Task: estimate the r2SCAN shifted to the HSE06 gap result for MgB12C2 [C2/c, No. 15].
Answer: direct absorption onset at α = 1 μm⁻¹ 4.05 eV, calculated optical absorption onset relative to Eg 0.77 eV, direct absorption onset at α = 10 μm⁻¹ 4.66 eV, direct-transition absorption coefficient α(589 nm) 0.00 per μm and ideal PCE at 0.5 μm absorber thickness (direct transitions only) 0.1 %

Task: estimate the r2SCAN meta-GGA result for Pt8Ni [I4/mmm, No. 139].
Answer: saturation magnetic polarisation Js 0.25 T and degree of spin polarisation at the Fermi energy -13 %

Q: What does r2SCAN meta-GGA give for AlV4Ti [Cmmm, No. 65]?
A: The shortest V–V bond length is 2.52 Å, the nearest-neighbour Ti–V distance is 2.71 Å and the nearest-neighbour V–Al distance is 2.71 Å.

Q: What does HSE06 hybrid DFT give for CsNdP4O12 (cesium neodymium tetraphosphate) [P21, No. 4] (remark: 4f levels left out)?
A: The calculated minimum direct energy gap is 7.21 eV.

Q: What does r2SCAN+rVV10 give for AuSb3 [Cmmm, No. 65]?
A: The density of states at the Fermi level is 0.46 per eV per atom.

Task: estimate the r2SCAN+U result for CuDy2B8O16 [P21/c, No. 14].
Answer: EFG Vzz (Cu) -18.3 ×10²¹ V/m², EFG asymmetry (Cu) 0.11, abs(CQ) for Cu 97.2 MHz and Cu NQR frequency ν_NQR (highest line) 48.7 MHz

Task: estimate the r2SCAN meta-GGA result for Al3CsP6O20 [Aea2, No. 41].
Answer: O 2p electron count per atom (filled states) 5.1 and oxygen 2p band centre (filled states only, valence band top at zero) -2.99 eV

Task: estimate the r2SCAN meta-GGA result for Sc2MgRu [P4/mmm].
Answer: E_f -0.42 eV/atom

Q: What does r2SCAN meta-GGA give for PdSrRaF6 [Aea2, No. 41]?
A: The electron effective mass is 27.00 m0.

Task: estimate the r2SCAN meta-GGA result for Rh5Gd8C12 [C2/m, No. 12].
Answer: mean Bader charge on gadolinium atoms 1.72 e, mean Bader charge on rhodium atoms -0.56 e and mean Bader charge on carbon atoms -0.91 e

Q: What does r2SCAN + spin-orbit coupling give for Be3YAs3 [R-3, No. 148]?
A: The r²SCAN bandgap including SOC is 0.38 eV.

Task: estimate the r2SCAN+rVV10 result for PtRhTe6 [R-3].
Answer: N_5d(EF) of Pt in states/(eV·Pt atom) 0.22, N_4d(EF) of Rh in states/(eV·Rh atom) 0.36, N_5s(EF) of Te in states/(eV·Te atom) 0.026 and N_5p(EF) of Te in states/(eV·Te atom) 0.42

Task: estimate the r2SCAN meta-GGA result for HfSiAs [P4/nmm].
Answer: E_f -0.75 eV/atom

Task: estimate the r2SCAN+rVV10 result for C8H3Cl2FN2 [P21/c, No. 14].
Answer: E above hull 247 meV/atom, E_coh 5.26 eV/atom and volumetric mass density 1.88 g/cm3

Q: What does r2SCAN meta-GGA give for Mg5Ag2Ga [Pbam]?
A: The modulus of rigidity is 23.9 GPa, the E-modulus is 62.8 GPa, the Poisson's ratio ν is 0.31, the volumetric mass density is 4.42 g/cm3, the B is 55.3 GPa and the universal anisotropic index is 1.5.

Task: estimate the r2SCAN meta-GGA result for CrTa2 [I4/mmm, No. 139].
Answer: mean atomic volume 15.9 A^3/atom

Q: What does r2SCAN meta-GGA give for NpZn2HgO6 [P-1, No. 2]?
A: The Hg 5d electron count per atom (filled states) is 9.7, the mercury 5d band centre (filled states only, valence band top at zero) is -5.99 eV, the Zn 3d electron count per atom (filled states) is 9.9, the zinc 3d band centre (filled states only, valence band top at zero) is -4.95 eV, the Np 6d electron count per atom (filled states) is 1.7 and the neptunium 6d band centre (filled states only, valence band top at zero) is -3.78 eV.

Task: estimate the r2SCAN+rVV10 result for Os-189 Moessbauer spectrometry of Os2CoF12 [P-1, No. 2].
Answer: Os IS (vs. 189Ir source) 0.28 mm/s

Q: What does r2SCAN meta-GGA give for Sc4GeSeS2 [P2/m]?
A: The ε2 at 3 eV excluding the intraband (Drude) term is 7.2 and the ε2 at 5 eV excluding the intraband (Drude) term is 7.2.

Task: estimate the r2SCAN meta-GGA result for Sc2Ti4Zn3N3 [C2/c].
Answer: mean Bader atomic volume of scandium 11.2 Å³, mean Bader atomic volume of titanium 10.2 Å³, mean Bader atomic volume of zinc 21.2 Å³ and mean Bader atomic volume of nitrogen 12.1 Å³

Q: What does r2SCAN+rVV10 give for C3H6AgClN4 [Pnma, No. 62]?
A: The mean Bader charge on silver atoms is 0.46 e, the mean Bader charge on carbon atoms is 0.48 e, the mean Bader charge on nitrogen atoms is -0.46 e, the mean Bader charge on hydrogen atoms is 0.10 e and the mean Bader charge on chlorine atoms is -0.66 e.

Task: estimate the r2SCAN meta-GGA result for Pt3Mn2Ti [Cmmm, No. 65].
Answer: on-site magnetic moment m_Ti 0.75 Bohr magnetons

Q: What does r2SCAN meta-GGA give for Sr2CaTeO6 [Fm-3m]?
A: The EFG Vzz (Sr) is 0.00 ×10²¹ V/m², the EFG Vzz (Ca) is 0.00 ×10²¹ V/m², the EFG Vzz (Te) is 0.00 ×10²¹ V/m², the EFG Vzz (O) is 8.42 ×10²¹ V/m², the EFG asymmetry (O) is 0.00 and the abs(CQ) for O is 5.21 MHz.

Task: estimate the r2SCAN meta-GGA result for Fe8TaSc3 [R3m, No. 160].
Answer: Sc 3d electron count per atom (filled states) 2.0, scandium 3d band centre (filled states only, Fermi level at zero) -1.79 eV, Ta 5d electron count per atom (filled states) 4.1, tantalum 5d band centre (filled states only, Fermi level at zero) -2.43 eV, Fe 3d electron count per atom (filled states) 6.8 and iron 3d band centre (filled states only, Fermi level at zero) -2.37 eV